Computed values

Calculations on ScGa3N3As [P3m1] with DFT-PBEsol yield a near-Fermi-level density of states (DOS, window half-width ≈ 0.2 eV) of 0.079 states/eV per atom, a Hill-averaged shear modulus G_H of 48.88 GPa, a VRH-averaged elastic modulus E of 129.7 GPa, an elastic stiffness coefficient c11 of 195.2 GPa, an elastic stiffness coefficient c12 of 97.30 GPa and an elastic stiffness coefficient c13 of 86.26 GPa. With AM05+SOC, we obtain for ZnVF6 [R-3m] a near-Fermi-level density of states (DOS, window half-width ≈ 0.2 eV) of 0.691 states/eV per atom, a largest atomic spin magnetic moment of 0.904 μ_B and a maximum absolute local orbital moment of 0.049 μ_B. With DFT-r2SCAN, we obtain for Ni2AuIn2 [P3m1] a near-Fermi-level density of states (DOS, window half-width ≈ 0.2 eV) of 0.502 states/eV per atom, a Drude plasma energy ħω_p averaged over directions of 5.710 eV, an intraband plasma energy for polarisation parallel to the basal plane of 6.334 eV, a ħω_p,c of 4.190 eV, a bulk resistivity × MFP, directional mean of 10.27 10⁻¹⁶ Ω m² and a basal-plane ρλ of 8.531 10⁻¹⁶ Ω m². With v2-sregTM, we obtain for PbSi3Ge4 [R3m] a near-Fermi-level density of states (DOS, window half-width ≈ 0.2 eV) of 0.133 states/eV per atom.